{"formula": "Co2Si (dicobalt silicide)", "sg": "Pnma, No. 62", "case": "randomly distributed substitutional Si on Co sites, 6.2 per 100 lattice sites, or 9% of the Co sites, begun with parallel moments, atoms at rest, averaged over directions", "xc": "LDA + Kubo-Greenwood on PBEsol geometries", "remark": "may be somewhat high, as the method gives the perfect crystal a resistivity too; the host has few or slow carriers, so it may be off severalfold; any ferromagnetism of this host is weak, and may not be real", "residual electrical resistivity of the up-spin subband alone (initial moments taken as spin up) [uOhm cm]": 320, "spin-down residual resistivity (spin antiparallel to the initial moments) [uOhm cm]": 370}
{"formula": "vitreous HfAl2O5", "case": "reaction Hf-O + NH3 → Hf-NH2 + H-O of one molecule with one Hf-O bond, at one 2 Å bond picked as typical, with the attacked Hf bonded to 7 O, and the leaving O to 1 Al and 2 Hf at angles of 103° and 121° to the bond", "xc": "PBE0-D3(BJ) on r2SCAN+rVV10 geometries", "remark": "a learned potential made the glass; the attacked bond doesn't fully break", "computed E_LUMO − E_HOMO at Γ for the TS cell [eV]": 6.14, "computed cell bandgap at the Γ point after the reaction [eV]": 5.99}
{"formula": "monoclinic ZrO2(-111) hydroxylated to 4.5 bridged OH groups/nm²", "case": "C atom (bonded to H and 2 C, and to Zr of the surface) of intact adsorbed MgCp2, coverage 0.75 per nm²", "xc": "r2SCAN+rVV10", "remark": "partly dissociated, with a bond stretched by over 18%; a bond of the surface opens", "C–H bond length [Å]": 1.09, "d_C-C [Å]": 1.43, "carbon–zirconium bond distance to the surface [Å]": 2.68, "z − z(top heavy atom of the adsorbate-free surface) [Å]": 1.4}
{"formula": "In-Ga-Zn oxide (amorphous, 2:1:2 metal atomic ratio)", "case": "In atom (with a share of the trapped electrons; neighbours O at 2.16, 2.25, 2.28 and 2.31 Å; nearest metal Zn at 3.08 Å; 3.91 Å from the defect) at interstitial H (charge -1; as a hydroxyl; nearest metals In at 2.6 Å, In at 2.7 Å, Ga at 2.7 Å, In at 2.8 Å and In at 3.0 Å)", "xc": "HSE06 on r2SCAN geometries", "remark": "such values missed their lab check, which had only other elements; a learned potential made the glass; it may ionize in a larger cell; metals trap two of the electrons, and in HSE06 such forms are almost never as stable as charge +1; includes a lasting rearrangement of the glass", "¹¹⁵In quadrupolar coupling constant C_Q [MHz]": 213, "electric-field-gradient (EFG) asymmetry η": 0.55}
{"formula": "diamond (carbon)", "case": "O_C-Al_C pair, charge 0, spin 1/2, about Cs symmetry, nucleus: C with 4 C at 1.53 to 1.55 Å, 2.32 Å from the atom with the most spin, mean of 2 alike", "xc": "DD-PBE0 on HSE06 geometries", "¹³C isotropic hyperfine parameter a_iso [MHz]": 41.6, "dipolar part of the ¹³C hyperfine interaction, (A∥ − A_iso)/2 [MHz]": 5.03, "Voronoi spin population of the atom [electrons]": 0.042}
{"formula": "Ti(CH2)Cl3 on (131)-oriented C54 TiSi2 with a mixed Si/Ti terminating layer (crystal axes chosen so that a < b < c)", "xc": "r2SCAN+rVV10//rev-vdW-DF2", "remark": "the same calculation in rev-vdW-DF2 missed its lab check; some starts fell apart, so it may be short-lived", "formation energy referenced to solid Ti and gas-phase CH4, HCl and H2 [eV]": -6.50}
{"formula": "unmodified TiN (100) surface", "case": "ordered monolayer of the phosphonic acid C18H39O3P (R-PO(OH)2 → RPO3H* + ½ H2, R = octadecyl), 3.74 molecules per nm², 1 per cell", "xc": "BEEF-vdW on rev-vdW-DF2 geometries", "remark": "this kind of calculation missed its lab check; such changes were mostly too negative", "change in work function after coating (Δφ) [eV]": 0.50}
{"formula": "sapphire (alumina)", "case": "Va_Al-Hf_Al pair, charge +1, spin 3/2, about C1 symmetry, nucleus: O with 4 Al at 1.87 to 1.99 Å, 4.85 Å from the atom with the most spin", "xc": "HSE06", "remark": "the ground state is unsure", "oxygen-17 hyperfine interaction tensor eigenvalue closest to zero [MHz]": -2.02, "¹⁷O HFC principal value A_ii (second largest in magnitude) [MHz]": -2.18, "largest-magnitude principal value of the ¹⁷O hyperfine tensor [MHz]": -26.2, "core-polarisation term of the isotropic ¹⁷O HFCC [MHz]": 6.57}
{"formula": "dissociation step *Hf(NH2)F → *HfF + *NH2 on the (100) facet of HfN terminated by both Hf and N", "xc": "rev-vdW-DF2", "Hf-N bond length in the transition state (breaking bond) [Å]": 3.25, "transition-state imaginary-mode wavenumber with immobile slab atoms, sign dropped [cm-1]": 150, "net atomic Bader charges summed over the adsorbate in the transition state [e]": -0.64, "zero-point energy contribution to the forward activation barrier [eV]": -0.01}
{"formula": "4H-silicon carbide", "case": "F_C-C_Si pair, on the hexagonal site of Si and the quasi-cubic site of C, net spin 0 μB at charge +1 and 1 μB at charge 0", "xc": "DD-r2SCAN", "remark": "may be a broken-symmetry spin state; such values missed their lab check", "Franck–Condon relaxation energy in charge state +1 after a vertical transition from charge state 0 [eV]": 0.77, "Franck–Condon relaxation energy in charge state 0 after a vertical transition from charge state +1 [eV]": 0.79}
{"formula": "aqueous-phase Si–N bond cleavage by H2O in the silicon nitride model cluster Si(OH)3-NHSi(OH)3", "case": "3 further explicit waters, in pure water, a second alternative to the lowest path found, associative path", "xc": "ωB97M-V/SMD//B3LYP-D4", "remark": "this method missed its lab check; ωB97M-V's Si-N barriers are far below those from measured etch rates", "ΔG‡(25 °C, largest rise from reactants or any earlier minimum) [kJ mol⁻¹]": 77.2}
{"formula": "AlN (aluminum nitride)", "sg": "P63mc, No. 186", "case": "Al recoil, wurtzite structure, bonded to 4 N, 192-atom cell at 0 K, kicked about 3° off [000-1], 69° from pointing at a bonded neighbour, on a line that passes 0.2 Å from the N atom 3.1 Å ahead, one trajectory after a recoil of 106 eV", "xc": "r2SCAN molecular dynamics", "time of maximum potential energy [fs]": 66.4, "recoil atom displacement at peak potential energy [Å]": 4.62, "d_min(Al–Al) reached in the cell [Å]": 1.77, "minimum Al–N distance reached in the cell [Å]": 0.95, "d_min(N–N) reached in the cell [Å]": 1.34}